Within DFT-PBEsol, the band of the rock of CH3 bonded to C (mixed with the C-C stretch of CH2 bonded to C and Si; wag of CH2 bonded to C and Si; one mode per cell) at the reacting site after the step O-H* + O-Si(nPr)Cl2* → (O)2Si(nPr)Cl* + HCl (earlier: Si(nPr)Cl3 binds at O-H and loses Cl as HCl) on amorphous SiO₂ surface with 4.1 OH groups per nm² (A_cell = 1.5 nm²) (remark: such values missed their lab check in r2SCAN+rVV10; one small patch, and a learned potential made the glass; the product may have lower forms) is found to have a harmonic wavenumber of 1059 cm-1. Within r2SCAN+rVV10, a loss peak (mostly the antisymmetric C-H stretch of CH3 bonded to C) in the infrared difference spectrum (after less before, reacting groups only, field normal to the surface, 20 cm-1 line width) of the step N-Hf(NH2)(NEtMe)2* + NH3 → N-Hf(NH2)2(NEtMe)* + HNEtMe (earlier: Hf(NEtMe)4 binds at N-H and loses NEtMe as HNEtMe, then NH3 replaces the grafted group's NEtMe with NH2, releasing HNEtMe) on β-Si3N4(0001) with 6.0 NH2 and 6.0 NH per nm² (1.5 nm² cell) (remark: such values missed their lab check in r2SCAN+rVV10; the product may have lower forms) is found to have a harmonic wavenumber of 3085 cm-1.